Mn2Br3Cl3 (space group R3) by r2SCAN+rVV10 -> magnetization M 1.00 μ_B/atom
LiCuFeF6 (space group P42nm) by r2SCAN+U -> formation enthalpy -2.48 eV/atom